{"formula": "Mn3GaN", "sg": "Pm-3m, No. 221", "case": "spins alternating (111) planes", "xc": "DFT (PBE)", "theoretical band gap [eV]": 0.00}
{"formula": "Te2SO9", "sg": "Cmmm, No. 65", "xc": "DFT (PBEsol)", "density of states within about 0.4 eV of the Fermi level [states/eV per atom]": 0.258}
{"formula": "Rb3As5O9", "sg": "P31m", "xc": "DFT (PBE)", "density [g/cm³]": 3.378, "mean distance to the nearest neighbour [Å]": 1.965, "lattice constant a [Å]": 8.576, "lattice constant c [Å]": 5.981, "mean distance from the Rb site to its 7 nearest neighbours [Å]": 3.161}
{"formula": "CoNiCu", "sg": "I4mm, No. 107", "case": "-1% uniaxial strain along [110]", "xc": "PET-OMat-S (machine-learned potential)", "volume [Å³/atom]": 11.1}